GGA-PBEsol gives in-plane migration of the B interstitial along the Σ3 (112)[1-10] symmetric tilt boundary of CsCl-structure RuAl (remark: not checked against measurements) a segregation energy from the same defect in bulk RuAl (negative if bound) of -1.36 eV.